Simulation summary

With r²SCAN+rVV10, we obtain for Co substituting for Ta in M-type LuTaO4 (C2/c) (1 in 4) a ΔE_sub of 9.5 eV. With HSE06, we obtain for a Sr-for-Ba substitution in Ba2Ag3GaAl4 (C222, No. 21) (1 in 6) a ΔE_sub of -0.1 eV. Calculations on a Co-for-Ag substitution in RbKAg2Te2 (P-3m1, No. 164) (1 in 8) with r²SCAN yield a ΔE_sub of 1.2 eV. Calculations on a Zn-for-Mn substitution (site 2 of 2) in Rb2Mn3O4 (P-1, No. 2) (1 in 12) with r²SCAN+rVV10 (remark: not the ground state) yield a ΔE_sub of 0.3 eV. Calculations on a Mg-for-Ti substitution in TiIr4Zn2Ga (P4/mmm, No. 123) (1 in 4) with PBEsol yield a ΔE_sub of 2.0 eV. With r²SCAN, we obtain for a Se-for-O substitution (site 2 of 2) in orthorhombic perovskite scandium aluminate (1 in 24) (remark: doubtful: the cell isn't fully relaxed) a ΔE_sub of 7.8 eV. Calculations on an Ag-for-Pd substitution (site 4 of 4) in YPd9In2 (P4/mmm, No. 123) (1 in 18) with HSE06 (remark: doubtful: it includes the strain energy of another functional's geometry) yield a ΔE_sub of 0.3 eV. Calculations on Sn substituting for In (site 1 of 4) in In4Al3PAs6 (R3m) (1 in 12) with LDA (remark: doubtful: it includes the strain energy of another functional's geometry) yield a ΔE_sub of 1.0 eV. Calculations on a Mn-for-Co substitution in ZrCo2Zn (Fm-3m, No. 225) (1 in 16) with r²SCAN (remark: doubtful) yield a ΔE_sub of -0.5 eV. Calculations on O substituting for S (5-fold site) in Na2GeS3 (P21/c) (1 in 12) with PBEsol+D3(BJ) (remark: doubtful: it includes the strain energy of another functional's geometry) yield a ΔE_sub of -1.2 eV. Calculations on an I-for-Te substitution (next to 3 As) in Sn2As2Te5 (P-3m1, No. 164) (1 in 20) with rVV10 yield a ΔE_sub of -0.2 eV. With GAM, we obtain for a Bi-for-Sn substitution (site 2 of 2) in MgSn4Se5 (C2/m, No. 12) (1 in 12) (remark: doubtful: it includes the strain energy of another functional's geometry) a ΔE_sub of 0.6 eV.